CH₂CH* → CH₂* + CH* on Si-terminated TaSi₂(10-12) | optB88-vdW//rev-vdW-DF2 (remark: not checked against measurements; the surface itself rearranges) | ΔE_rxn (species adsorbed separately): -0.41 eV
Y₂Si₂O₇ (amorphous), reaction Y-O + HF → Y-F + H-O of one molecule with one Y-O bond, for a single typical 2.44 Å bond, target Y 7-fold coordinated by O, leaving O attached to 1 Si and 2 Y at 102° and 136° to the bond | r²SCAN on r²SCAN+rVV10 geometries (remark: the same calculation in r2SCAN+rVV10 missed its lab check on reaction energies; a learned potential made the glass; other bonds change too; the search is unsure in glasses with a metal; the molecule falls apart with no barrier) | product-state energy with the free molecule plus empty glass as the zero of energy (negative = more stable): -0.50 eV
non-crystalline Si₃N₄ with 4.3 surface NH₂ and 4.3 surface NH per square nanometer, reaction N-H* + SiH3Me → N-SiH2Me* + H2 (SiH3Me = methylsilane), cell footprint 1.16 nm² | rev-vdW-DF2//r²SCAN+rVV10 (remark: not checked against measurements; its edge-sharing tetrahedra may be unusually reactive; one patch of a glass that a learned potential made; the slab has a lower form) | ΔE_rxn (separated reactants → adsorbed products): -0.79 eV | reaction energy to the fully separated products, referenced to the separated reactants: -0.70 eV | gaseous product desorption energy: 0.09 eV
decomposition of surface-bound CCHCHCHC to surface-bound CCHCHCC and hydrogen adatom on Ru(10-15) | RPBE//rev-vdW-DF2 (remark: not checked against measurements) | ΔE_rxn (species adsorbed separately): 0.19 eV